compound	space group	functional	mean atomic volume [Å³/atom]
rhombohedral Ti2GaB6	No. 166	PET-OMat-S (machine-learned potential)	9